DFT results

ωB97M-V//ωB97X-D3(BJ) predicts that the gas-phase ligand transfer SiH[N(CH3)2]3 + Si2H6 → SiH2[N(CH3)2]2 + CH3N(CH3)SiH2SiH3 has an Eckart tunnelling correction κ for the highest-energy TS at 100 °C of 1, an Eckart tunnelling correction κ for the highest-energy TS at 200 °C of 1, an Eckart tunnelling correction κ for the highest-energy TS at 300 °C of 1 and an Eckart tunnelling correction κ for the highest-energy TS at 400 °C of 1. B3LYP-D4/C-PCM predicts that the fourth intermediate in the aqueous cleavage of the Si-N bond of Si(NH2)2(OH)-N(SiH3)2 (a cluster model of silicon nitride) by F⁻ with NH4⁺ (3 further explicit waters, etchant at 1 mol/L, its parts already together, associative path; at this point: adduct) has a distance between the central Si and the leaving N of 2.076 angstrom, a silicon–fluorine distance in the new bond of 1.731 angstrom and an angle of the new bond relative to the bond to the leaving group of 88 degrees. r2SCAN ΔSCF gives the Ga–Li complex (Ga_Si–Li_i) in quartz (silica) in P3_221, No. 154 (charge 0, atom: O with 1 Si at 1.60 Å, 1 Ga at 1.86 Å and 1 Li at 1.91 Å, 1.9 Å from the defect) (remark: such values missed their lab check) a binding-energy shift of the O 1s photoemission peak from its position in the defect-free material of -0.86 eV, an initial-state contribution to the O 1s core-level shift relative to the perfect crystal of -0.48 eV and a core-hole screening component of the oxygen 1s XPS chemical shift vs. the defect-free crystal of -0.38 eV. PBEsol on r2SCAN geometries gives an Os dopant on a Mo site in molybdenum mononitride in Pnma, No. 62 (remark: not checked against measurements; the perfect host can distort, which makes this less sure) a dissolution energy of Os with elemental bulk Os and Mo as reference states of 2.63 eV. PBEsol predicts that a 3-atom silver nucleus on the surface of monolayer MoSe2 (no reaction with the surface) (remark: the same calculation in r2SCAN+rVV10 missed its lab check; the program warned about an electronic state) has an energy of the heaped or upright form relative to the flat-lying form of -0.27 eV. PBEsol on HSE06 geometries predicts that Al on Si's site next to interstitial H in ZrSiO4 in I41/amd (charge -1, spin 1/2, about C1 symmetry, nucleus: Si with 4 O at 1.62 to 1.63 Å, 2.98 Å from the atom with the most spin) (remark: this charge is never the stable one; the isotropic part lacks core polarization) has a ²⁹Si Fermi contact term of -1.16 MHz and a silicon-29 dipolar hyperfine coupling constant (A∥ − A_iso)/2 of -0.27 MHz. harmonic transition-state theory on optB88-vdW//rev-vdW-DF2 gives CHCHC* decomposition to CHC* and CH* over the Si-terminated (210) facet of HfSi (lattice parameters ordered b < c < a) (remark: the same calculation in rev-vdW-DF2 missed its lab check on barriers) a decadic logarithm of the forward rate coefficient in s⁻¹ at 200 °C of -3.2, a decadic logarithm of the forward rate coefficient in s⁻¹ at 300 °C of -0.2, a decadic logarithm of the forward rate coefficient in s⁻¹ at 400 °C of 1.9 and a log10 of the reverse rate coefficient in s⁻¹ per surface site at 300 °C, for unit coverages of the reacting species of 4.6. HSE06 on r2SCAN geometries gives an O atom (bonded to 2 In and 2 Zn; 3.94 Å from the defect) at an O vacancy holding two H (charge +2; as one H on metal and a hydroxyl; the missing O was bonded to 4 In; nearest metals In at 2.2 Å, In at 2.2 Å, In at 2.5 Å, Zn at 3.0 Å and In at 3.1 Å) in a-InGaZnO (In:Ga:Zn = 2:1:3) (remark: such values missed their lab check; a learned potential made the glass; includes a lasting rearrangement of the glass) a ¹⁷O QCC (C_Q) of 2.11 MHz. r2SCAN+rVV10//rev-vdW-DF2 gives the reaction Sc(acac)3* → Sc(acac)2* + acac* on Al/Sc-terminated Al3Sc(111) precovered with 4.9 CH3 per nm² (2.03 nm² cell, acac: acetylacetonate) (remark: the same calculation in rev-vdW-DF2 missed its lab check on clean surfaces' barriers; DFT didn't follow the whole path) an activation barrier relative to the adsorbed reactant of 1.12 eV and a transition-state energy referenced to the vapor-phase reactant of -0.50 eV. r²SCAN predicts that C on Ga's site with added H near the interface of Al2O3 on GaN(0001) (at a depth of 1.3 Å in GaN, measured from interface 1 between its Ga face (0001) and Al2O3) (remark: one site in one model; shallow levels aren't counted; the passivant doesn't stay bonded at the defect; its depth differs with its charge) has a q(EF = E_VBM), GaN of 2 e and a stable charge state at the CBM of GaN of 0.00 e. rev-vdW-DF2 predicts that the reaction O2* → 2 O* on Si-terminated Mo3Si(110) precovered with 17.0 O per nm² (surface cell area 1.35 nm²) (remark: this method missed its lab check on clean surfaces' barriers; the layer has a lower arrangement that the search missed; the surface itself rearranges; counts from the reactant's rearranged layer; the search may have missed a lower arrangement of the layer; may include a further rebuilding of the surface; the clean surface's value is doubtful) has a transition-state energy relative to that on the clean surface, both referenced to the gas phase of -0.03 eV. r2SCAN+rVV10 predicts that the reaction Bi(CH3)3(g) → Bi(CH3)2* + CH3* (dissociative adsorption; Bi(CH3)2 goes to the P atom and CH3 to the Ga atom) at two bonded surface atoms (bare Ga and bare P) on clean (110) surface of GaP (1.25 nm² supercell) (remark: its k-points omit Γ, so the gap may be too wide) has an E_HOMO (slab, vs. vacuum, before reaction) of -5.79 eV and a vacuum-aligned lowest empty level of the slab before the surface reaction of -3.92 eV. r²SCAN gives interstitial H (charge -1) in reduced-density amorphous InGaZnO4 (ρ = 5.24 g cm⁻³) (remark: not checked against measurements; a learned potential made the glass; with the core hole its sign may differ; some sites aren't minima in HSE06; some sites include a lasting rearrangement of the glass; most sites probably have a lower form) an initial-state O 1s ΔBE scatter (1σ) among 32 sites, each averaged over O within 4 Å of the defect, relative to the same atoms without the defect of 0.11 eV. r2SCAN on HSE06 geometries predicts that an Ag dopant on a Si site in 3C-silicon carbide in F-43m, No. 216 (3C polytype, charge +1, spin 1, about C3v symmetry, nucleus: C with 4 Si at 1.89 Å, 2.92 Å from the atom with the most spin, mean of 3 alike) (remark: in a test radical the isotropic part was over 25% off the all-electron value) has an isotropic ¹³C hyperfine coupling constant of 5.18 MHz and a ¹³C anisotropic hyperfine parameter b (A∥ = a + 2b) of 1.70 MHz. PBEsol gives a single Ti atom adsorbed on the Ru(0001) surface at a biaxial tensile strain of 1.5% (remark: the same calculation in r2SCAN+rVV10 missed its lab check on metal adatoms) an adsorption energy relative to the free atom (negative = bound) of -6.814 eV. PBEsol predicts that the Mn_Ni substitutional defect at the Σ11 (113) symmetric [1-10]-tilt grain boundary in fluorite NiSi2 (one impurity atom per 0.72 nm²) (remark: not checked against measurements; the cut leaves faces that lie above the crystal's plain ones) has a Rice-Wang ΔW_sep per solute, no solute migration to a better surface site after cleavage (< 0 embrittling) of 1.17 eV. r2SCAN with half a core hole gives the O atom (of those within 4 Å) whose 1s level changes most at an O vacancy (charge 0) in a-GaZnO (Ga:Zn = 1:2) (remark: such values missed their lab check; a learned potential made the glass; some sites include a lasting rearrangement of the glass) an O K-edge XANES onset at 0.25 Mb (mean of the 5 sites with 1 Ga and 3 Zn nearest neighbours, broadened by 1 eV, energy scale aligned to the measured ZnO peak) of 531.53 eV, an O K-edge onset for O bonded to 4 Zn (σ = 0.25 Mb, 1 eV broadening, calibrated to expt. ZnO peak, avg. of 8 sites) of 531.66 eV, a mean O K-edge centroid energy for 28 sites (528–548 eV window, 1 eV broadening, calibrated against the experimental ZnO peak) of 538.93 eV, a lowest O K-edge XAS centroid among 28 sites (528–548 eV window, 1 eV broadening, aligned to the experimental peak of ZnO) of 538.36 eV, an O K-edge XANES centroid energy (max. of 28 sites, range 528–548 eV, broadening 1 eV, calibrated to the expt. ZnO peak) of 539.41 eV and a site-to-site scatter of the normalized first moment of the O K-edge absorption spectrum (1σ, 28 sites) of 0.21 eV. PBEsol on r2SCAN geometries gives a W vacancy (in the electrode's outer plane; nearest its centre are O at 2.1 Å, O at 2.5 Å and W at 2.7 Å) in a stack of amorphous SiO2 between W(110) electrodes with 1.8 more O per nm² (remark: atoms' shifts narrowly missed their lab check; one small model of the interface; the stack has a lower, rebuilt form) a defect-induced initial-state ΔEB(O 1s) for one atom at a distance of 3.8 Å from the defect center of 0.02 eV and a defect-induced initial-state ΔEB(O 1s) for one atom at a distance of 4.0 Å from the defect center of -0.14 eV. HSE06 ΔSCF on r2SCAN+rVV10 geometries gives a surface Hf atom (bonded to 6 O and H; 1.9 Å below the adsorbate-free surface's top heavy atom) beside intact adsorbed SiH3Cl on hydroxylated monoclinic HfO2(-111), with 2.3 terminal OH and 2.3 bridging OH per nm² (coverage 0.76 per nm²) (remark: its lab check passed, but had no case like this; partly dissociated, with a bond stretched by over 18%; at best metastable, as a reacted form is lower; less sure for a transition metal in a compound) a ΔBE(Hf 4f7/2) vs. the substrate peak of 0.06 eV. r²SCAN gives an In atom (neighbours O at 2.08, 2.10, 2.26, 2.30 and 2.61 Å; H at 1.83 Å; nearest metal In at 3.44 Å; 1.83 Å from the defect) at interstitial H (charge -1; as H on metal; nearest metals In at 1.8 Å, In at 1.9 Å, Zn at 3.0 Å, In at 3.2 Å and Ga at 3.2 Å) in a-InGaZnO (In:Ga:Zn = 3:2:1) (remark: not checked against measurements; a learned potential made the glass; usually not the lowest form at this charge; includes a lasting rearrangement of the glass; without the cell's charged background, about 0.2 eV higher per unit of positive charge; with the core hole its sign may differ) an initial-state In 1s core-level binding energy shift relative to the In average in the defect-free film of 0.36 eV and an In 1s BE shift (initial state only, same atom, defective minus pristine) of 0.24 eV. HSE06 ΔSCF on r2SCAN geometries gives an In atom (neighbours O at 2.03, 2.09, 2.11, 2.21 and 2.28 Å; nearest metal Zn at 2.92 Å) in a-InZnO (In:Zn = 1:2) (defect-free quenched configuration #4) (remark: not checked against measurements; a learned potential made the glass) a ΔBE(In 3d) relative to the In mean in the defect-free film of -0.04 eV. optB88-vdW//rev-vdW-DF2 gives the decomposition step of surface-bound cyclic CH(O)CHCH2CH2CHCH to cyclic CH(O)CHCHCH2CHCH plus adsorbed H on Rh(100) (remark: not checked against measurements) a reaction energy E_rxn, non-interacting separate adsorbates of -0.45 eV. r2SCAN molecular dynamics gives one impact of a neutral 25 eV Ar atom on Cl-Ge(100)(2×1) with one Ge-Cl bond on each dimer atom (normal incidence, aimed 0.1 Å from the highest atom (Cl), path passing 0.10 Å from Cl 2.0 Å above the top and 0.69 Å from Ge at the top, slab at 0 K, depth below the host's highest atom (negative above)) (remark: one trajectory, not a mean) a ΔE_pot at 1.2 fs of -0.01 eV, a ΔE_pot at 7.1 fs of 0.07 eV, a ΔE_pot at 13 fs of 1.03 eV, a ΔE_pot at 19.3 fs of 6.80 eV, a ΔE_pot at 25.9 fs of 14.15 eV and a ΔE_pot at 40.2 fs of 4.37 eV. rev-vdW-DF2 predicts that the band of the Al-Si stretch of Si bonded to Al and three C (mixed with the motion of the slab's own bonds; one mode per cell) at the reacting site after the step SiMe3(NMe2) → SiMe3* + NMe2* on uncovered (111) face of aluminum (cell area 1.1 nm²) (remark: such values missed their lab check in r2SCAN+rVV10; the product may have lower forms) has a harmonic frequency ω of 319 1/cm.